Compound; Case; Theory; Remark; Thermodynamic threshold energy at 0 K [eV]
gas-phase ion-pair formation e⁻ + OiPr → Me2CO⁺ + H⁻ + e⁻; parent molecule: isopropoxyl radical; r²SCAN-D4//ωB97X-D3(BJ); not checked against measurements; 9.21
dissociative ionization of gas-phase SeO2Br by electron impact to give SeO2⁺ + Br + 2e⁻; -; B2GP-PLYP-D3(BJ)//ωB97X-D3(BJ); not checked against measurements; 11.87
the gas-phase dissociative electron attachment e⁻ + Se(vinyl)Cl → Se(vinyl)⁻ + Cl; -; B2GP-PLYP-D3(BJ)//ωB97X-D3(BJ); not checked against measurements; 0.44
gas-phase ion-pair formation e⁻ + Hdmamp → CH3C(CH2)(CH3)OH⁺ (rearranged) + NMe2⁻ + e⁻; parent molecule: 1-dimethylamino-2-methyl-2-propanol; ωB97M-V//ωB97X-D3(BJ); not checked against measurements; 8.65